{"formula": "InAl3As4", "sg": "P-43m", "case": "Ir on Al's site, an ordered alloy", "xc": "DD-RSH-CAM", "closest iridium–arsenic distance, charge state -1 [Å]": 2.40, "Ir off-site displacement, q = -1 [Å]": 0.20, "closest iridium–arsenic distance, charge state -2 [Å]": 2.42, "Ir off-site displacement, q = -2 [Å]": 0.17}
{"formula": "Al8SbAs7", "sg": "F-43m, no. 216", "case": "Ir-on-Al substitution, ordered alloy, 16e site, first shell of 3 As and 1 Sb atoms, mean neighbour distance 2.49 Å", "xc": "r2SCAN meta-GGA", "remark": "this charge state isn't settled", "closest iridium–arsenic distance, charge state 0 [Å]": 2.40, "Ir off-site displacement, q = 0 [Å]": 0.21}